Simulation summary

HSE gives the point defect Pd_i in GeSi3 in P-4m2 (alloy with ordered site occupancies) (remark: a lower state may be missing; a further charge may be stable; this method missed its lab check) an only stable charge state q of 0.00 e.
DD-RSH-CAM gives the point defect Se_S in 2H-MoS2 in P63/mmc an only stable charge state q of 0.00 e.
r2SCAN+rVV10 with HSE06 band edges gives the point defect Y_In in zinc-blende InAs in F-43m (remark: this method missed its lab check) an only stable charge state q of 0.00 e.
r2SCAN with HSE06 band edges gives the point defect Ti_Si in Si-I (remark: this method missed its lab check) an only stable charge state q of 0.00 e.
HSE gives La on In's site in In3AlAs4 in P-43m (an ordered alloy) an only stable charge state q of 0.00 e.
HSE predicts that the point defect La_Sb in rhombohedral Sb2Te3 (remark: this method missed its lab check) has an only stable charge state q of 0.00 e.
DD-RSH-CAM predicts that the point defect Mo_W in 2H-WSe2 (remark: a further charge may be stable) has an only stable charge state q of 0.00 e.
DD-RSH-CAM predicts that the point defect S_Se in monoclinic As2Se3 in P21/c (Wyckoff position 4e, coordinated by 2 As at 2.41 Å on average) (remark: a further charge may be stable) has an only stable charge state q of 0.00 e.
HSE gives the point defect Mg_Ge in α-GeTe in R3m (remark: this method missed its lab check) an only stable charge state q of 0.00 e.
HSE gives interstitial O in γ-InSe in R3m (remark: a further charge may be stable; a lower state may be missing; this method missed its lab check) an only stable charge state q of 0.00 e.
DD-RSH-CAM gives the point defect Ru_Sn in alpha-SnO (remark: this method missed its lab check) an only stable charge state q of 0.00 e.
HSE predicts that the point defect O_i in B4C in Cm (remark: a lower state may be missing; a further charge may be stable; this method missed its lab check) has an only stable charge state q of 0.00 e.
r2SCAN with HSE06 band edges predicts that the point defect Hf_Ti in rhombohedral BaTiO3 in R3m has an only stable charge state q of 0.00 e.
DD-RSH-CAM predicts that In on Ga's site in zinc-blende GaP in F-43m has an only stable charge state q of 0.00 e.
HSE gives the point defect P_As in alpha-As2Te3 in C2/m (4i Wyckoff site, 3 Te neighbours, mean distance 2.67 Å) (remark: this method missed its lab check) an only stable charge state q of 0.00 e.
r2SCAN with HSE06 band edges gives the point defect Ar_i in quartz (SiO2) in P3221 (remark: a lower state may be missing) an only stable charge state q of 0.00 e.